DFT results

## NaCeSe2 (R-3m), neutral Ce vacancy, 28-atom cell
PBEsol+SOC results
remark: doubtful: the moment doesn't fit the electron count, so bands are partly filled on this k-mesh
net spin moment of the cell: 2.571 μB
largest spin moment on one atom: 0.458 μB
largest orbital moment on one atom, in size: 0.517 μB